First-principles data

Formula & Space group & Case & Method & Remark & Result \\
\hline
electron-induced dipolar dissociation of gaseous In(O$_{2}$CH)$_{2}$ into In(O$_{2}$CH)⁺ and O$_{2}$CH⁻ & - & - & PBE0-D3(BJ)//ωB97X-D3(BJ) & not checked against measurements & 0 K thermochemical threshold energy 7.74 eV \\
wurtzite Al$_{0.75}$Sc$_{0.25}$N co-doped with Zn on 4.17% of cation sites and O on 4.17% of anion sites & - & cell relaxed to zero stress, single Al$_{34}$Sc$_{12}$Zn$_{2}$N$_{46}$O$_{2}$ SQS, all units switched together via the layered hexagonal phase & DFT (LDA) & not checked against measurements & switching barrier E$_{b}$ 93.8 meV per formula unit; E$_{reversed}$ − E$_{initial}$ (dopants fixed in place) 9.1 meV per formula unit \\
one added water molecule (whole or as two hydroxyls) in amorphous In-Zn oxide (In:Zn = 5:1) & - & at a site beside a void where it rests at charge 0 as two hydroxyls, with O bonded to Zn at 2.01 Å, Zn at 2.06 Å, In at 2.16 Å, and O bonded to In at 2.25 Å, In at 2.27 Å, In at 2.28 Å, Fermi level at the conduction band minimum, against water vapour & HISS & a learned potential made the glass; not checked against measurements, and a related check on crystals missed; without dispersion; one site in one model; includes a lasting rearrangement of the glass & charged-state formation energy (q = 0) -1.57 eV \\
hydroxylated m-ZrO$_{2}$($\bar{1}$11) surface (4.5 bridging OH/nm²) & - & reaction O-H* + Hf(NMe2)4 → O-Hf(NMe2)3* + HNMe2 (Hf(NMe2)4 = tetrakis(dimethylamido)hafnium) at a full inhibitor layer of ethanol (bound by EtOH + OH* → C2H5O* + H2O; 4.5 per nm²), less one molecule per cell,, 1.33 nm² slab cell, gas phase at 10 Pa & transition-state theory on r2SCAN+rVV10 & not checked against measurements; with estimated vibrations & common logarithm of the net per-site reaction rate in s⁻¹ at 150 °C, competition from other reactions ignored 4.1; common logarithm of the net per-site reaction rate in s⁻¹ at 250 °C, competition from other reactions ignored 3.9; common logarithm of the net per-site reaction rate in s⁻¹ at 350 °C, competition from other reactions ignored 2.7 \\
one added water molecule (whole or as two hydroxyls) in amorphous InGaZnO4 of low density (4.75 g/cm³) & - & at a site beside a void where it rests at charge 0 as two hydroxyls, with O bonded to Zn at 2.03 Å, Zn at 2.07 Å, In at 2.20 Å, and O bonded to Zn at 1.95 Å, In at 2.19 Å, Fermi level at the conduction band minimum, against water vapour & HSE06 (relaxed in HSE06) & a learned potential made the glass; not checked against measurements, and a related check on crystals missed; without dispersion; one site in one model; includes a lasting rearrangement of the glass & charged-state formation energy (q = 0) -1.43 eV \\
a single Pt adatom on bare AlN(10-10) & - & unreacted with the surface & rev-vdW-DF2 & the same calculation in r2SCAN+rVV10 missed its lab check; the program warned about an electronic state & −E$_{ads}$, relative to the free atom (positive for stable adsorption) 4.21 eV \\
K$_{3}$Au$_{5}$Tl & No. 74 & r2SCAN-optimized geometry with lattice parameters a < c < b & r2SCAN + Boltzmann transport with a constant mean free path & this method missed its lab check & apparent carrier density 1/(e·abs(⟨R$_{H}$⟩)) at 295 K 0.667 ×10²² cm⁻³; μ$_{H}$/λ at 295 K (mean free path λ in nm) 2.39 cm²/(V s) \\
α-Al2O3 & R-3c & P on O's site, net spin 0 μB at charge +3 and 1 μB at charge +2, in a metastable form at charge +2 & HISS & it has rearranged away from the named sites; one charge is never the lowest (negative U); such values missed their lab check & vertical transition energy for radiative electron capture, initial charge state +3 2.02 eV; E$_{abs}$ for electron photoemission to the conduction band from q = +2 (vertical) 5.66 eV; E$_{em}$^vert (h⁺ capture, initial q = +2) 3.79 eV; Franck-Condon photoionization energy for hole release from charge +3 7.43 eV \\
clean Cu(111) surface & - & (cyclopentadienyl)tris(dimethylamido)hafnium adsorbed on a full inhibitor layer of benzotriazole (bound by benzotriazole → C6H4N3* + ½ H2; 4.7 per nm²), less one molecule per cell,, simulation cell cross-section 1.48 nm² & r2SCAN+rVV10 & - & closest C···H contact, C of the molecule to H of an inhibitor 2.47 angstrom; z(Hf, precursor) − z(top heavy atom, undisturbed layer) 2.6 angstrom; Q$_{Bader}$(adsorbate) -0.01 e \\
isolated neutral V–Ir atom pair & - & state: lowest found, energy reference: free atoms & scalar-relativistic r2SCAN & not checked against measurements & interaction energy at a separation of 0.7 Å 689.7 eV; interaction energy at a separation of 0.8 Å 389.5 eV; interaction energy at a separation of 0.9 Å 225.4 eV \\
gaseous GaMe2(iPr) & - & name: isopropyldimethylgallium & binary-encounter-Bethe (BEB) theory on Hartree-Fock orbitals with an ωB97M-V threshold & not checked against measurements & peak value of the total electron ionisation cross-section Q$_{ion}$ 17.4 Å²; electron energy at the ionization cross section maximum 74 eV \\
gas-phase reaction Pt(MeCp)HMe2 → Pt(MeCp)Me + CH4 & - & - & r2SCAN-D4//PBE0-D3(BJ) & not checked against measurements; the saddle lies below the separated products & enthalpy of activation at 298 K (one step) 76.6 kJ/mol \\
amorphous Si$_{3}$N$_{4}$ with surface densities of 4.3 NH$_{2}$ and 4.3 NH per nm² & - & RuO4 adsorbed on a full inhibitor layer of benzotriazole (bound by benzotriazole + NH2* → C6H4N3* + NH3; 3.4 per nm²), less one molecule per cell,, simulation cell cross-section 1.16 nm² & transition-state theory on optB88-vdW//r2SCAN+rVV10 & not checked against measurements; one patch of a glass that a learned potential made; the slab has a lower form; with estimated vibrations & E$_{a}$(molecular desorption, 250 °C) in the Arrhenius rate law 0.70 eV; log10 of the molecular desorption rate constant in s⁻¹ at 150 °C 7.1; log10 of the molecular desorption rate constant in s⁻¹ at 250 °C 8.7; log10 of the molecular desorption rate constant in s⁻¹ at 350 °C 9.7 \\
amorphous SiO2 with 4.1 OH per nm² & - & reaction [C2H3O2]* + MoCl5 → Cl* + [C2H3O2]MoCl4 at a full inhibitor layer of acetic acid (bound by AcOH + OH* → C2H3O2* + H2O; 3.4 per nm²), less one molecule per cell,, 1.45 nm² cell & r2SCAN+rVV10 & an unconfirmed saddle; one patch of a glass that a learned potential made; the slab has a lower form & q$_{B}$(reacting Si, TS) from Bader charge analysis 3.28 e; q$_{B}$(reacting O, TS) from Bader charge analysis -1.32 e; q$_{B}$(reacting Mo, TS) from Bader charge analysis 2.16 e; q$_{B}$(reacting Cl, TS) from Bader charge analysis -0.61 e \\
polar orthorhombic (Pca21) ZrO2 with Ti on 12.5% of the cation sites & - & (001) film at 0% biaxial strain, one quasi-random Zr28Ti4O64 cell, single domain, axis 1 the long one and 3 along the polarization as counted from fluorite & r2SCAN+rVV10 & not checked against measurements & elastic modulus C44 79 GPa; elastic modulus C55 68 GPa; elastic modulus C66 113 GPa \\
the reaction Rh(acac)(CO)* → Rh(CO)* + acac* on Rh(111) & - & acac: acetylacetonate & rev-vdW-DF2 & this method puts whole depositions too far uphill & reaction energy E$_{rxn}$, non-interacting separate adsorbates 0.49 eV \\
gaseous BF2I & - & name: difluoroiodoborane & CCSD(T)//ωB97X-D3(BJ) & - & vertical IE 10.42 eV; AIE 10.17 eV \\
TaC & No. 225 & silicon diffusion by exchange with a vacancy, occupying the Ta lattice site, associated with a missing Ta atom & DFT (r2SCAN) & - & silicon Bader net charge in the minimum-energy state 2.57 e; local magnetic moment on Si in the most stable configuration 0.0 Bohr magnetons; defect relaxation volume in the ground state -5.5 Å3; shortest Si–C interatomic distance in the most stable configuration 1.96 angstrom \\
[Cu(HO$_{2}$)(H$_{2}$O)$_{4}$]⁺(aq) & - & square pyramidal, doublet, ligand bound by 1 O, protonated at O; ligand, in any protonation state: peroxide & B3LYP-D4/C-PCM with no outer waters & - & O–H distance for the bond involving the most positive hydrogen atom 0.972 angstrom; ZPE correction 302.2 kJ/mol; copper coordination number (CN) 5 \\
the gas-phase dissociative electron attachment e⁻ + Rh(SiH3)(CO) → Rh(CO)⁻ + SiH3 & - & - & r2SCAN-D4//ωB97X-D3(BJ) & not checked against measurements & 0 K thermochemical threshold energy 1.56 eV \\
the aqueous oxidation of the Ge-Ge bond of GeH2(GeH3)-GeH3 (a cluster model of germanium) by H2O2 with NH3 & - & 3 further explicit waters, etchant at 1 mol/L, its parts already together, one-step oxidation & ωB97M-V/SMD//B3LYP-D4 & this method missed its lab check; probably too high, as this functional overestimates saddles with a long O-O bond; ωB97M-V's barriers for Ge and SiGe are far above those from measured etch rates & electronic part (gas phase) of the Gibbs activation barrier at 25 °C 89.9 kJ/mol; implicit solvation contribution to the free energy barrier at 25 °C -1.3 kJ/mol; zero-point component ΔE$_{ZPE}$ of the Gibbs activation energy at 25 °C 4.6 kJ/mol; thermal enthalpy term in the activation free energy at 25 °C 0.5 kJ/mol; entropic component of the activation free energy (−TΔS, 25 °C) 54.4 kJ/mol \\
Cl on O's site in a stack of orthorhombic Hf0.5Zr0.5O2 between W(001) electrodes & - & 2.3 Å from the electrode's outer plane at interface 1, at a site bonded to 2 Hf + 1 W, 7.5×10¹³ per cm² & DFT (r2SCAN) & one site in one model; includes a wider rearrangement of the stack; not checked against measurements & defect formation energy at the electrode Fermi level, referenced to Cl$_{2}$ and O$_{2}$ molecules 3.14 eV \\
the aqueous conversion of [AsO2(HO2)2]⁻ (distorted tetrahedral, singlet, ligand bound by 2 O, protonated at O ×2) to [As(HO2)2(OH)4]⁻ (octahedral, singlet, ligand bound by 2 O, protonated at O ×2) & - & balanced by liquid water; ligand, in any protonation state: peroxide & PBE0-D3(BJ)/SMD//B3LYP-D4 with no outer waters & not checked against measurements & standard Gibbs energy difference (products − reactants) at 25 °C 12.1 kJ/mol \\
C_N substitutional defect in the TiN(001)/m-HfO$_{2}$(010)/TiN(001) heterostructure with 3.7 O/nm² in excess & - & interface 1, electrode-side interfacial plane, coordination 5 Ti, 9.4×10^13 cm^-2 & hybrid DFT (HSE06) & one site in one model; not checked against measurements & defect formation energy at the Fermi energy of the electrode relative to graphite and N$_{2}$ molecules 1.93 eV \\